| formula | symmetry | case | theory | remark | result |
|---|---|---|---|---|---|
| α-boric oxide | - | +1.5% strain applied along the [0001] axis | r²SCAN | doubtful | hole mass (harmonic mean over directions) 3.446 m_e |
| TiCaGeO5 | C2/c, No. 15 | - | HSE | - | formation energy -2.78 eV per atom |